Calculated properties

CuNb2Sb3 (P-4m2), -1.5% uniaxial strain along [001] / rev-vdW-DF2 / average DOS within approximately ±0.2 eV of the Fermi level 0.558 states/eV per atom / strain-induced change in total energy 2.555 meV/atom / uniaxial stress σ (positive in tension) -2.809 GPa
Nb2Mo4RuPt (Pmmm) / r2SCAN / average DOS within approximately ±0.2 eV of the Fermi level 0.991 states/eV per atom
WOBr2I2 (C2/m) / r2SCAN / average DOS within approximately ±0.2 eV of the Fermi level 0.087 states/eV per atom
CuZn2Ga (P63/mmc) / SOGGA / average DOS within approximately ±0.2 eV of the Fermi level 0.281 states/eV per atom